According to r2SCAN+rVV10, a T-phase (P4mm) BaTiO₃ (001) layer between two grounded Al (001) contacts (17 cation planes thick, ending in BaO, fcc Al strained to fit the film, started as one domain, polarity named as it started, planes counted from the interface that the polarization points away from) (remark: not checked against measurements; the film split into two opposed domains, so its polarization and field are only means; an electrode reconstructed) has a density of states at the Fermi level in cation plane 13 of 0.012 per eV per cation, a density of states at the Fermi level in cation plane 14 of 0.77 per eV per cation, a density of states at the Fermi level in cation plane 15 of 0.0087 per eV per cation, a density of states at the Fermi level in cation plane 16 of 0.65 per eV per cation and a density of states at the Fermi level in cation plane 17 of 0.010 per eV per cation.

At the r2SCAN+rVV10 level, a T-phase (P4mm) KNbO₃ (001) layer between two grounded Rh (001) contacts (16-cation-plane film with NbO₂ bottom and KO top terminations, fcc Rh electrodes matched to the film in-plane lattice, sharp interfaces, single domain, P pointing to the top interface after spontaneously switching from the opposite state, planes counted from the bottom interface) (remark: not checked against measurements) shows a density of states at the Fermi level in cation plane 13 of 0.0037 per eV per cation, a density of states at the Fermi level in cation plane 14 of 0.00034 per eV per cation, a density of states at the Fermi level in cation plane 15 of 0.056 per eV per cation and a density of states at the Fermi level in cation plane 16 of 0.045 per eV per cation.

At the r2SCAN+rVV10 level, a short-circuited capacitor of tetragonal P4mm KNbO₃(001) with Rh-terminated RhAl(001) electrodes (16-cation-plane film, NbO₂-terminated at the bottom and KO-terminated at the top, RhAl (CsCl type) strained to the film in-plane lattice, sharp interfaces, single domain, polarization up toward the top electrode, plane numbering starting at the interface the polarization points away from) (remark: not checked against measurements; the electrode is strained by up to 5.6%) shows a density of states at the Fermi level in cation plane 13 of 0.030 per eV per cation, a density of states at the Fermi level in cation plane 14 of 0.0019 per eV per cation, a density of states at the Fermi level in cation plane 15 of 0.26 per eV per cation and a density of states at the Fermi level in cation plane 16 of 0.073 per eV per cation.

According to r2SCAN+rVV10, a T-phase (P4mm) PbZr₀.₅Ti₀.₅O₃ (001) layer between two grounded Au (001) contacts (16 cation planes thick, ending in (Zr,Ti)O2 below and PbO above, ordered alloy, fcc Au strained to fit the film, abrupt single-domain model, polarized toward the top interface, planes counted from the interface that the polarization points away from) (remark: not checked against measurements) has a density of states at the Fermi level in cation plane 13 of 0.00036 per eV per cation, a density of states at the Fermi level in cation plane 14 of 0.0014 per eV per cation, a density of states at the Fermi level in cation plane 15 of 0.0090 per eV per cation and a density of states at the Fermi level in cation plane 16 of 0.056 per eV per cation.